WMoO6 (P4mm) by PET-OMat-S (machine-learned potential) => lowest Γ-point phonon frequency excluding acoustic modes (imaginary reported as negative) -129.7 cm^-1
RuMoS5 (I4mm) by PET-OMat-S (machine-learned potential) => lowest Γ-point phonon frequency excluding acoustic modes (imaginary reported as negative) -137.9 cm^-1
orthorhombic Zr₃CN₂ (Immm) by PET-OMat-S (machine-learned potential) => lowest Γ-point phonon frequency excluding acoustic modes (imaginary reported as negative) 174.5 cm^-1
trigonal InBNP (P3m1) by PET-OMAD-S+D3(BJ) (machine-learned potential) => lowest Γ-point phonon frequency excluding acoustic modes (imaginary reported as negative) -29.45 cm^-1
zincblende aluminum monophosphide (F4̄3m), (001) plane strained biaxially by -0.8% by PBEsol+D3(BJ) => lowest Γ-point phonon frequency excluding acoustic modes (imaginary reported as negative) 449.4 cm^-1
cubic Mo₂NbNi (Fm3̄m) by PBE => lowest Γ-point phonon frequency excluding acoustic modes (imaginary reported as negative) 100.3 cm^-1
monoclinic Pt₃PdS₃Te (Pm) by PBEsol => lowest Γ-point phonon frequency excluding acoustic modes (imaginary reported as negative) 27.33 cm^-1
rutile tin(IV) oxide (P4₂/mnm) by LDA => lowest Γ-point phonon frequency excluding acoustic modes (imaginary reported as negative) 106.0 cm^-1
Zr2Rh (I4/mcm), -0.75% biaxial strain in the (001) plane by r2SCAN => lowest Γ-point phonon frequency excluding acoustic modes (imaginary reported as negative) 91.42 cm^-1
cubic strontium hafnium oxide (Pm3̄m), at the lattice parameters of SrTiO₃ by PBE (remark: doubtful) => lowest Γ-point phonon frequency excluding acoustic modes (imaginary reported as negative) -60.44 cm^-1
Mo3WS8 (Imm2) by PET-OMat-S+D3(BJ) (machine-learned potential) => lowest Γ-point phonon frequency excluding acoustic modes (imaginary reported as negative) 26.31 cm^-1
hexagonal Mg₂ScSe₃F (P6̄m2), (0001) plane strained biaxially by +3% by PBEsol => lowest Γ-point phonon frequency excluding acoustic modes (imaginary reported as negative) 79.47 cm^-1, ⟨ε∞⟩ 7.870, long-wavelength refractive index n∞ averaged over polarisation directions 2.805